First-principles data

formula	symmetry	system	theory	remark	result
bare Pt(111) surface	-	ordered monolayer of the carboxylic acid C12H24O3 (R-COOH → RCOO* + ½ H2, R = 11-hydroxyundecyl), 3.75 molecules/nm², 1 per cell	BEEF-vdW on rev-vdW-DF2 geometries	this kind of calculation missed its lab check; such changes were mostly too negative	change in work function after coating (Δφ) -1.51 eV
t-Hf₀.₅Zr₀.₅O₂ (001) slab in vacuum (P42/nmc, 8 cation layers)	-	Miller indices referred to a 3.6 × 3.6 × 5.2 Å cell, alternating Hf and Zr planes, 2 H₂O adsorbed per 26 Å² cell on each surface	one-shot HSE06 on r2SCAN+rVV10 orbitals and geometries	not checked against measurements; it may have no barrier to the lower form; sensitive to the arrangement of H; only metastable; the k-mesh can miss a band edge	electron affinity from the bulk band edge for the surface with the higher vacuum level 0.91 eV; electron affinity from the bulk CBM at the surface with the lower vacuum level 0.08 eV
B(OH)₂-OSi(OH)₃ + H₃PO₄ reaction in water (B–O cleavage, borosilicate glass cluster model)	-	microsolvated by 4 extra waters, 1 mol/L etchant, associative route	LC-ωPBE-D3(BJ)/SMD//B3LYP-D4	this method missed its lab check	Gibbs free energy of the reactant complex relative to the separated reactants at 25 °C 14.7 kJ/mol; first transition-state free energy referenced to the reactants at infinite separation (boron–oxygen bond formation, 25 °C) 38.2 kJ/mol; Gibbs energy change from the separated reactants to the first intermediate (adduct) at 25 °C 25.2 kJ/mol; Gibbs free energy of the second transition state (H transfer) relative to the separated reactants at 25 °C 44.1 kJ/mol; ΔG(IM2) relative to isolated reactants (adduct, T = 25 °C) 41.4 kJ/mol; Gibbs free energy of TS3 (B-O bond cleavage) relative to the separated reactants at 25 °C 53.5 kJ/mol
MoP	P-6m2	In on P's site	DFT-r2SCAN	not checked against measurements	defect formation energy of dissolved In, chemical potentials fixed by bulk In and bulk P 3.57 eV